DFT results

r²SCAN+rVV10 run on ThCe₃SrBa₂RaAs₈ (space group C2/m, No. 12), temperature: 300 finished: κph ∥ c (300 K, BTE, r2SCAN) = 4.13 W m⁻¹ K⁻¹
r2SCAN meta-GGA run on CaKSiS₃ (space group C2/m, No. 12), temperature: 300 finished: lattice thermal conductivity along the most conductive direction at 300 K (BTE, r2SCAN) = 2.51 W m⁻¹ K⁻¹, direction-averaged phonon thermal conductivity of the isotopically pure crystal at 300 K from the Boltzmann transport equation with r2SCAN = 2.10 W m⁻¹ K⁻¹, four-phonon scattering fraction for heat-carrying modes at 300 K from the Boltzmann transport equation with r2SCAN = 7.6 %, MFP below which phonons contribute 50% of κ_lat at 300 K (r²SCAN, BTE) = 13.4 nm, a-axis lattice thermal conductivity at 300 K (r2SCAN, phonon BTE) = 2.28 W m⁻¹ K⁻¹, lattice contribution to the thermal conductivity along b at 300 K (Boltzmann transport, r2SCAN meta-GGA) = 2.51 W m⁻¹ K⁻¹
rev-vdW-DF2 run on Hf₂S (space group P6₃/mmc, No. 194) finished: net spin moment = 0.00 μB per atom
r2SCAN meta-GGA run on ReV₁₁Si₄ (space group P-4m2, No. 115) finished: net spin moment = 0.00 μB per atom
the Bethe-Salpeter equation (on r²SCAN's bands) run on C₈H₈BNF₂ (space group P2₁, No. 4) finished: BSE-calculated electron–hole binding energy of the lowest-lying spin-singlet exciton = 1.274 eV, E(first bright exciton) − E(S1) = 0.000 meV, energy spacing from the lowest singlet exciton (S1) to the first nondark one = 0.000 meV, total oscillator strength per unit volume of the lowest-energy bright exciton = 0.64 per nm³, oscillator strength of the first bright exciton along its strongest polarization direction = 1.9 per nm³, energy of the lowest singlet exciton relative to the lowest triplet = 1283.5 meV
r²SCAN+rVV10 run on YOI (space group Pnma, No. 62) finished: mean refractive index change per unit pressure = 18.10 10⁻³ per GPa, stress-optical constant C_max = 5.21 per TPa, largest longitudinal-mode acousto-optic figure of merit = 17.20 10⁻¹⁵ s³/kg, max. Brillouin FOM (n⁷p²/ρv) = 317 10⁻⁹ m² s/kg
r2SCAN meta-GGA run on BiSnPtIrHf₂ (space group Pmm2, No. 25) finished: crystal density = 13.67 g/cm³, energy relative to competing phases = 6 meV/atom, atomization energy per atom = 6.07 eV/atom
r2SCAN meta-GGA run on NaSr2Ta3O9 (space group P-3c1) finished: compression modulus = 173 GPa
r²SCANh run on CaGa4O7 (space group C2/c) finished: computed direct gap Eg^dir = 4.26 eV, computed band gap with SOC = 4.26 eV, crystal density = 4.44 g/cm³, energy relative to competing phases = -3 meV/atom
Boltzmann equation in r²SCAN run on Ta₂Sr₂BaSi₂N₈ (space group Pca2₁, No. 29), temperature: 300 finished: mean phonon Γ/ω (r2SCAN, 300 K) = 4.7 %, fraction of the phonon thermal conductivity carried by interband tunneling at 300 K (r2SCAN BTE) = 58.93 %
r²SCAN+rVV10 run on Ag₂SeO₃ (space group P2₁/c, No. 14) finished: crystal density = 6.75 g/cm³, energy relative to competing phases = -76 meV/atom, atomization energy per atom = 3.52 eV/atom; vs lab value: density 5.93 g/cm³ (298 K)
Boltzmann transport at a constant relaxation time (r²SCAN's bands fitted to HSE06's, with spin-orbit coupling) run on BaI₂ (space group Pa-3, No. 205), temperature: 600, bands: hse06, doping: 21 finished: S (n-type, 10²¹ cm⁻³, 600 K, constant τ) = -110 μV K⁻¹, conductivity mass for n-type doping of 10²¹ cm⁻³ at 600 K = 1.29 m0, complexity factor Nv*K* for n-type doping of 10²¹ carriers/cm³ at 600 K = 1.9, (S²σ)_max for electron doping (CRTA, τ = 10 fs, T = 600 K) = 29.5 μW/(cm K²), (S²σ)_max for electron doping along the highest-PF axis (CRTA, τ = 10 fs, T = 600 K) = 29.5 μW/(cm K²), best-to-worst-axis S²σ ratio at 600 K, at the electron concentration that maximises the best-axis S²σ = 1.0
DFT (PBEsol) run on ScTiRu2 (space group P4/mmm) finished: ΔHf = -0.65 eV/atom
r2SCAN meta-GGA run on WTi (space group Fd-3m, No. 227) finished: computed bandgap = 0.00 eV
r2SCAN meta-GGA run on WCrCoO₆ (space group P312, No. 149) finished: average volume per atom = 9.6 Å³/atom
HSE06 hybrid DFT run on Ca₂BaP₂ (space group P-3m1, No. 164) finished: computed bandgap = 2.16 eV
r2SCAN meta-GGA run on AlMoNb₂ (space group P4₂/mmc, No. 131) finished: net spin moment = 0.00 μB per atom
r2SCAN meta-GGA run on B₂O₃ (space group Ia-3, No. 206) finished: ΔHf = -2.51 eV/atom; vs lab value: B2O3 (amorphous): formation enthalpy -297.6 kcal/mol (298 K, glass)
rev-vdW-DF2 run on InSb₂Se (space group C2/m, No. 12) finished: computed bandgap = 0.00 eV
r2SCAN meta-GGA run on CaInO (space group P4/mmm) finished: net spin moment = 0.00 μB per atom
r²SCAN+U run on MnPbGeO₅ (space group Pbam, No. 55) finished: shear modulus G = 70 GPa, modulus of elasticity = 182 GPa
r2SCAN meta-GGA run on In₃Na₂Ge₃ (space group P6₃cm, No. 185), (11-21) face finished: surface energy = 0.58 J m⁻²
r2SCAN meta-GGA run on CrRh3O6 (space group Pc) (remark: the magnetic order is undecided) finished: net spin moment = 0.30 μB per atom
r²SCAN+rVV10 run on SnZn₃GeTe₅ (space group R3m, No. 160) finished: average volume per atom = 29.1 Å³/atom
r2SCAN meta-GGA run on RbBaSb (space group Pnma) finished: shear modulus G = 6 GPa, modulus of elasticity = 16 GPa
HSEsol run on Ga₂HgP₃H₃Te (space group Cmc2₁, No. 36) finished: computed bandgap = 2.00 eV
HSE06 hybrid DFT run on Mg₄K₂SiAs₂ (space group I4/mmm, No. 139) finished: computed direct gap Eg^dir = 1.50 eV
r²SCAN+U run on Cr₂NiGeO₆ (space group R3, No. 146), (01-12) face (remark: may be polar) finished: surface energy = 1.70 J m⁻²
r²SCAN+rVV10 run on BeNiLiSi (space group F-43m, No. 216) finished: average volume per atom = 10.0 Å³/atom
r2SCAN meta-GGA run on TaHfCN (space group P-3m1, No. 164), (10-10) face finished: surface energy = 2.31 J m⁻²
r2SCAN meta-GGA run on NbTa₂B₂ (space group Cmmm, No. 65), (130) face finished: surface energy = 3.52 J m⁻²
r²SCAN+DMFT at 600 K with no U on the anions and a fixed double counting, paramagnetic, from the conductivity under 0.5 eV run on Mn₂NTe (space group P4/nmm, No. 129), double counting: fixed, bands: r2scan, kelvin: 600, wavelength: 5000 finished: ħω_p (DMFT, σ(ω) integrated from 0 to 0.5 eV) = 2.49 eV